Calculated properties

Ba2InAsO6 (Fm-3m) | HSE06 | electron effective mass 0.19 m0
CdHg2S4Zn (P3m1) | r2SCAN | electron effective mass 0.08 m0
CsYTlInI6 (R3) | PBEsol (remark: doubtful) | electron effective mass 2.16 m0
As4CdLi4Mg2Zn (I-42m) | PBEsol | electron effective mass 0.09 m0